First-principles data

formula  symmetry  case  theory  remark  result
BaMn2C2  I4/mmm  -  DFT (PBEsol)  -  electronic density of states near the Fermi level (within about 0.2 eV) 0.698 states/eV per atom; electron spin polarization in an energy window around EF -18.57 %; maximum site-projected spin moment 0.860 μB
(110) Ca2Mg3Y surface  P4/mmm  5.4 Å thick  hybrid DFT (HSE06)  doubtful  electronic density of states near the Fermi level (within about 0.2 eV) 0.730 states/eV per atom
(110) FePtCu2 surface  P4mm  9.5 Å thick  hybrid DFT (HSE06)  -  electronic density of states near the Fermi level (within about 0.2 eV) 0.328 states/eV per atom; electron spin polarization in an energy window around EF -22.24 %; maximum site-projected spin moment 3.482 μB
(110) SrRhAuGa2 surface  P4/nmm  4.4 Å thick  DFT (r2SCAN)  -  electronic density of states near the Fermi level (within about 0.2 eV) 0.538 states/eV per atom
(001) K2IrCl2Br4 surface  C2/m  11.7 Å thick  WC  -  electronic density of states near the Fermi level (within about 0.2 eV) 0.708 states/eV per atom; electron spin polarization in an energy window around EF -66.27 %; maximum site-projected spin moment 0.472 μB
(100) CaFeIrP2 surface  I-4m2  5.8 Å thick  DFT-LDA  -  electronic density of states near the Fermi level (within about 0.2 eV) 0.724 states/eV per atom
Y2CoAl4Ge2  -  (001) film, approximately 10 Å thick, indexed in the ordered unit cell, with La on the outermost Y sites  LDA+SOC  -  electronic density of states near the Fermi level (within about 0.2 eV) 0.628 states/eV per atom
(110) Y4PtIn3 surface  P4/mmm  7.5 Å thick  DFT (PBEsol)  -  electronic density of states near the Fermi level (within about 0.2 eV) 0.914 states/eV per atom
(100) B19 TiPd surface  Pmma  9.1 Å thick  TASK  -  electronic density of states near the Fermi level (within about 0.2 eV) 1.055 states/eV per atom
(10-10) FeB4 surface  P6_3/mmc  4.9 Å thick  hybrid DFT (HSE06)  -  electronic density of states near the Fermi level (within about 0.2 eV) 0.157 states/eV per atom; electron spin polarization in an energy window around EF -42.13 %; maximum site-projected spin moment 2.837 μB
ZrWMoN2  Cc  -  vdW-DF-cx  -  electronic density of states near the Fermi level (within about 0.2 eV) 0.443 states/eV per atom
(110) HfTiNbSn surface  P4mm  7.4 Å thick  DFT (PBEsol)  -  electronic density of states near the Fermi level (within about 0.2 eV) 0.948 states/eV per atom